Calculated properties

| Crystal | Symmetry | System | Functional | Remark | Result |
|---|---|---|---|---|---|
| isolated neutral He–Xe atom pair | - | spin-polarized (unrestricted), lowest state found | scalar-relativistic r²SCAN | spin-contaminated, so the true ground state's may differ | net number of unpaired spins (0.1 Å apart) 0.00; net number of unpaired spins (0.2 Å apart) 0.00; net number of unpaired spins (0.4 Å apart) 0.00; net number of unpaired spins (0.45 Å apart) 0.00; net number of unpaired spins (0.5 Å apart) 0.00 |
| single Pd atom on freestanding h-BN monolayer with a 21.8° tilt grain boundary of pentagon-heptagon (5-7) pairs containing N-N bonds | - | adsorbed state for incidence from below | r²SCAN+rVV10 | - | Bader charge of Pd 0.08 e; Hirshfeld moment of Pd 0.00 μB; net spin moment 0 μB; shortest Pd-N distance 2.14 Å; shortest Pd-B distance 2.29 Å |
| hydroxylated monoclinic ZrO2(-111), with 4.5 bridging OH per nm² | - | reaction [C4H10O3P]H* + MoO2Cl2 → [C4H10O3P]MoOCl2(OH)* at a full inhibitor layer of butylphosphonic acid (bound by BuPO3H2 + OH* → PC4H10O3* + H2O; 4.5 per nm²), less one molecule per cell,, 1.33 nm² cell | r²SCAN+rVV10 | not checked against measurements; an unconfirmed saddle; the reference layer relaxed to a lower form | transition-state energy (relative to the separated reactants) 0.69 eV; activation barrier (from the adsorbed state) 1.71 eV |
| Ge-substituted Pbca Hf0.5Zr0.5O2 (antipolar orthorhombic), Ge/(all cations) = 6.25% | - | on a (001) polar-phase template at 0% epitaxial strain, in its own energetically favored orientation, one Hf15Zr15Ge2O64 quasirandom configuration | r²SCAN | not checked against measurements | computed band gap (counting any defect levels) 3.93 eV |
| AlCpI2 adsorbed on Al/Ni-terminated NiAl(110) | - | - | rev-vdW-DF2 | this method missed its lab check on binding energies; some starts fell apart, so it may be short-lived | harmonic free energy of adsorption at 10 Pa (200 °C) -0.59 eV; harmonic free energy of adsorption at 10 Pa (300 °C) -0.32 eV; harmonic free energy of adsorption at 10 Pa (400 °C) -0.05 eV |
| amorphous phase of Zr2Al2O7 | - | reaction Al-O + HF → Al-F + H-O of one molecule with one Al-O bond, at one 1.76 Å bond picked for a low product, with the attacked Al bonded to 4 O, and the leaving O to 3 Al at angles of 116° and 141° to the bond, before the molecule comes | r²SCAN+rVV10 | a learned potential made the glass | Bader charge of the attacked Al 2.48 e; Bader charge of the leaving O -1.66 e |
| bare Ru(0001) | - | reaction [C4H9S]* + Hf(NEtMe)4 → NEtMe* + [C4H9S]Hf(NEtMe)3 (Hf(NEtMe)4 = tetrakis(ethylmethylamido)hafnium) at a full inhibitor layer of butanethiol (bound by BuSH → C4H9S* + ½ H2; 5.7 per nm²), 1.57 nm² cell, gas at 10 Pa | transition-state theory on r²SCAN+rVV10 | not checked against measurements; a surface atom is drawn up, over an unknown barrier; an inhibitor lifts off the surface, over an unknown barrier; from a constrained structure, not a true saddle; the final products' energy is unknown; with estimated vibrations | log10 of the net rate per site in s⁻¹, ignoring competing reactions (150 °C) -90.1; log10 of the net rate per site in s⁻¹, ignoring competing reactions (250 °C) -74.2; log10 of the net rate per site in s⁻¹, ignoring competing reactions (350 °C) -63.4 |
| clean TiN (100) facet | - | Mo(C6H6)2 adsorbed on a full inhibitor layer of bis(dimethylamino)dimethylsilane (bound by SiMe2(NMe2)2 → SiC4H12N* + C2H6N*; 1.1 per nm²), surface cell area 1.78 nm² | r²SCAN+rVV10 | not checked against measurements; a structure isn't fully relaxed; its electronic state is in doubt | molecular adsorption energy (negative if bound) -0.71 eV |
| WOF2⁺ → F⁺ + WOF in the gas phase | - | - | ωB97M-V//ωB97X-D3(BJ) | not checked against measurements | dissociation energy at 0 K 14.31 eV |
| gas-phase ligand exchange Ni(EtCp)2 + AlH3 → NiH(EtCp) + AlH2(EtCp) | - | - | transition-state theory with Eckart tunneling on PW6B95-D3(BJ)//ωB97X-D3(BJ) | not checked against measurements; in ωB97M-V at 300 °C it's limited by the products' separation, so only an upper bound; overstated, as the saddle lies below the reactants | log10 of the rate constant in cm³ molecule⁻¹ s⁻¹ (100 °C, high-pressure limit) -17.6; log10 of the rate constant in cm³ molecule⁻¹ s⁻¹ (200 °C, high-pressure limit) -15.2; log10 of the rate constant in cm³ molecule⁻¹ s⁻¹ (300 °C, high-pressure limit) -13.7; log10 of the rate constant in cm³ molecule⁻¹ s⁻¹ (400 °C, high-pressure limit) -13.2 |
| a-Si3N4 with 4.3 NH2/nm² and 4.3 NH/nm² | - | reaction N-H* + MoCl5 → N-MoCl4* + HCl, cell footprint 1.16 nm², gas pressure set to 10 Pa | transition-state theory on r²SCAN+rVV10 | this method missed its lab check on sticking probabilities; includes a surface proton's move; its edge-sharing tetrahedra may be unusually reactive; one patch of a glass that a learned potential made; the adsorbed by-product has given its proton to another atom; the slab has a lower form | log10 of the net rate per site in s⁻¹, ignoring competing reactions (150 °C) -4.9; log10 of the net rate per site in s⁻¹, ignoring competing reactions (250 °C) -1.5; log10 of the net rate per site in s⁻¹, ignoring competing reactions (350 °C) 0.7; log10 of the net rate per site in s⁻¹, ignoring competing reactions (450 °C) 2.3 |
| aqueous cleavage of the Si-N bond of Si(NH2)2F-NHSiH3 (a cluster model of silicon nitride) by NH2OH (by its O) | - | 1 M etchant, 3 more waters treated explicitly, associative channel | LC-ωPBE-D3(BJ)/SMD//B3LYP-D4 | this method missed its lab check | Gibbs energy of the reactant complex relative to the separated reactants (25 °C) 23.5 kJ/mol; Gibbs energy of the first transition state relative to the separated reactants (Si-O forms, 25 °C) 44.0 kJ/mol; Gibbs energy of the first intermediate relative to the separated reactants (adduct, 25 °C) 29.7 kJ/mol; Gibbs energy of the second transition state relative to the separated reactants (H transfer, 25 °C) 29.1 kJ/mol; Gibbs energy of the second intermediate relative to the separated reactants (adduct, 25 °C) 25.9 kJ/mol; Gibbs energy of the third intermediate relative to the separated reactants (adduct, 25 °C) -23.0 kJ/mol |
| gas-phase ion-pair formation e⁻ + SeCl(SMe) → Se(SMe)⁺ + Cl⁻ + e⁻ | - | - | CCSD(T)//ωB97X-D3(BJ) | not checked against measurements; spin-contaminated | thermochemical threshold energy at 0 K 7.25 eV |
| surface reaction CH3CHCHC_ads → CH2CHCHC_ads + H_ads on Al3Sc(111), Al/Sc termination | - | - | harmonic transition-state theory on r²SCAN+rVV10//rev-vdW-DF2 | the same calculation in rev-vdW-DF2 missed its lab check on barriers | log10 of the forward rate constant in s⁻¹ (200 °C) 5.0; log10 of the forward rate constant in s⁻¹ (300 °C) 6.2; log10 of the forward rate constant in s⁻¹ (400 °C) 7.2; log10 of the backward rate constant in s⁻¹ (300 °C, per site at unit coverages) 4.4 |
| pristine Cu(111) | - | reaction [C5H9O2]* + HfCp(NMe2)3 → NMe2* + [C5H9O2]Hf(C5H5)(NMe2)2* (HfCp(NMe2)3 = (cyclopentadienyl)tris(dimethylamido)hafnium) at a full inhibitor layer of pivalic acid (bound by tBuCOOH → C5H9O2* + ½ H2; 3.4 per nm²), less one molecule per cell,, surface cell area 1.48 nm² | r²SCAN+rVV10 | not checked against measurements; a lower path may exist | transition-state energy (relative to the separated reactants) 0.33 eV; activation barrier (from the adsorbed state) 1.66 eV |
| 4H-SiC | P63mc, hexagonal | N_C–B_Si complex, 4H, q = 0, Si site (4 × C at 1.89–1.90 Å) + C site (4 × Si at 1.88–1.90 Å) | r²SCAN | such values missed their lab check; the frozen core may make Si's shifts 10 to 20% too large | initial-state Si 2p binding-energy shift from the perfect crystal (mean over 3 atoms 2.4 Å from the defect's centre) 0.35 eV; initial-state Si 2p binding-energy shift from the perfect crystal (mean over 2 atoms 3.1 Å from the defect's centre) -0.02 eV; initial-state Si 2p binding-energy shift from the perfect crystal (mean over 3 atoms 3.8 Å from the defect's centre) -0.02 eV |
| amorphous In-Ga-Zn oxide (In:Ga:Zn = 4:1:1) | - | O atom (bonded to 2 In and 2 Zn; 2.93 Å from the defect) at an O vacancy holding one H (charge +1; as H on metal; the missing O was bonded to 3 In and 1 Zn; nearest metals In at 2.0 Å, In at 2.2 Å, Zn at 2.3 Å, In at 2.4 Å and Zn at 3.2 Å) | r²SCAN | such values missed their lab check; a learned potential made the glass; the sign means little, as η is near 1 | quadrupole coupling C_Q of ¹⁷O -2.53 MHz; field-gradient asymmetry η 0.99 |
| wurtzite CoO(0001) with 5.7 bridging OH per nm² (a model of native cobalt oxide) | - | reaction O-H* + Ru(dmbd)(CO)3 → O-Ru(CO)3(dmbd·H)* (Ru(dmbd)(CO)3 = tricarbonyl(2,3-dimethylbutadiene)ruthenium), surface cell area 1.40 nm² | rev-vdW-DF2//r²SCAN+rVV10 | not checked against measurements; this method nearly closes the oxide's gap | reaction energy (from the separated reactants to the adsorbed products, with the surface annealed) -0.46 eV |
| AlN(0001), with NH2 on three in four of the top Al atoms and NH3 on the rest | - | band of the torsion of NH3 bonded to Al (mixed with the motion of the slab's own bonds; one mode per cell), 1.0 nm² cell | PBEsol | the slab has an unscreened polarization field | harmonic wavenumber 561 cm-1 |
| orthorhombic Ta3N5 | - | Fe_Ta center, 4c Wyckoff site, 6 N neighbors, mean distance 2.08 Å | DD-RSH-CAM | this method missed its lab check | lowest stable charge -2 e |
| zinc-blende GaP | F-43m, cubic | Ge_P center, q = -1 | HSE06 | - | distance from Ge to Ga (the 4 nearest Ga) 2.37 Å; stretching force constant between Ge and Ga (the 4 nearest Ga) 8.7 eV/Å² |
| SnF4(001) | - | reaction Sn* + 4 F* + 2 HNMe2(g) → Sn vacancy + SnF2(NMe2)2(g) + 2 HF(g) at a top Sn atom (originally bonded to 6 F), 1.65 nm² cell | ωB97M-V//r²SCAN+rVV10 | r2SCAN+rVV10 missed its lab check on which materials etch | overall reaction energy per atom removed 5.03 eV |
| H at the Rh(111)/TaN(0001) coincidence interface with Ta-terminated WC-type TaN | - | solute coverage 1 atom per 1.00 nm², 16:13 coincidence cell, 13.9° rotation, TaN strained 1.5% and 1.5% | PBEsol | the same calculation in r2SCAN missed its lab check; an idealized interface, with no sites tried inside the TaN; the conductor would break within itself first | Rice-Wang change in the work of separation per solute atom (negative if embrittling) (solute on the Rh fracture surface) -0.48 eV |
| amorphous InGaZnO4 generated with a cooling rate of 3 K/ps | - | O atom (bonded to 2 In and 2 Zn at 1.85 to 2.41 Å), sample 5, generated by quenching, no defect introduced | r²SCAN with semicore states | such values missed their lab check; a learned potential made the glass | quadrupole coupling C_Q of ¹⁷O 2.53 MHz |